Simulation summary

Crystal, Space group, Case, Theory, Remark, Result
Ag₂Ga₄As₂SeS₃, C2, -, WC, doubtful: it includes the strain energy of another functional's geometry, formation energy -0.39 eV per atom
MnPt₄Fe₂Co₃, P2/m, -, PET-OMat-S (machine-learned potential), -, transverse speed of sound in a polycrystal 2.299 km/s; elastic Debye temperature 320.6 K
Sc₄Rh₂CuZn, R3̄m, "(101̄0) surface, 3.9-Å-thick slab", HSE, doubtful: it includes the strain energy of another functional's geometry, surface energy 1.49 J/m²
Zr₅Pb₃As, P6₃/mcm, "substitutional Sn on the As site, on 1 of 4 sublattice sites", r²SCAN, -, substitution energy 1.93 eV
Mg₂STe, R3m, "neutral native S interstitial, 64 atoms per supercell, pure elements as reference", MACE-MPA-0 (machine-learned potential), -, formation energy 0.40 eV
Pd₇CuP₂, Fmmm, "substitutional Au on the Pd site (12-fold site), on 1 of 21 sublattice sites", rev-vdW-DF2, doubtful: it includes the strain energy of another functional's geometry, substitution energy 0.00 eV
rhombohedral Cr₂Se₃, -, "substitutional Co on the Cr site (site 2 of 3), doped with 12.5% cobalt", r²SCAN, -, lattice constant a 6.308 Å; lattice constant c 17.27 Å; mean distance from the doped site to its 6 nearest neighbours 2.476 Å; change in volume per atom -2.988 %
CsCl-type CaPd, Pm-3m, -, r2SCAN+D3(BJ)-ATM, -, density of states within about 0.2 eV of the Fermi level 0.352 states/eV per atom
Ta4WMo5, P4/mmm, "(110) surface, 6.8 Å film", r²SCAN, doubtful, density of states within about 0.2 eV of the Fermi level 0.991 states/eV per atom
LaPtAs, P6̄m2, "(112̄0) surface, 6.5-Å-thick slab", r²SCAN, -, mean distance to the nearest neighbour 2.685 Å; distance between the film's outermost nuclei 4.658 Å; shortest distance between two atoms 2.472 Å
HfNb₂Sn, P2₁/m, "(010) surface, 3.6-Å-thick slab", PET-OMAD-S (machine-learned potential), doubtful, surface energy 1.99 J/m²
Pt₅Se₇Te₃, P3m1, -, r2SCAN+D3(BJ), -, lattice constant a 3.841 Å; lattice constant c 25.43 Å
ScPdGa, P6̄m2, -, HSE, -, density of states within about 0.2 eV of the Fermi level 0.425 states/eV per atom; mean Fermi velocity 5.865 10⁵ m/s
Sr₂Pt₄Zn₃Ga, C222, "substitutional Cu on the Pt site (site 1 of 3), on 1 of 12 sublattice sites", GGA-PBEsol, -, density of states within about 0.4 eV of the Fermi level 0.367 states/eV per atom
YSc₄CuS₈, R3m, "neutral S monovacancy (next to 4 Sc), 28 atoms per supercell, pure elements as reference", HSE, doubtful: it includes the strain energy of another functional's geometry, formation energy 4.81 eV
SrAuGa₂Sn, Imm2, "(010) surface, 9.3-Å-thick slab", mBEEF, doubtful: it includes the strain energy of another functional's geometry, surface energy 0.69 J/m²